Calculated properties

Within r²SCAN, t-phase ZrO2 (space group P42/nmc) with 3.12 cation% Ca and 6.25 cation% Nb (stress-free, one quasi-random Zr29Nb2CaO64 cell) (remark: the same calculation in r2SCAN+rVV10 missed its lab check) is found to have an energy difference from the polar Pca2_1 phase, E − E(Pca2_1) of 19.2 meV per formula unit.
Within HSE06 on r²SCAN+rVV10 geometries, antipolar orthorhombic (Pbca) Hf0.5Zr0.5O2 with Ga on 3.12% of the cation sites and P on 3.12% of the cation sites (stress-free, one quasi-random Hf15Zr15GaPO64 cell) (remark: not checked against measurements) is found to have an energy difference from the polar Pca2_1 phase, E − E(Pca2_1) of 6.8 meV per formula unit.